{"compound": "Tm2CdGe2", "space_group": "No. 127", "system": "(201) surface", "method": "r²SCAN", "E_vac − E_F [eV]": 3.89}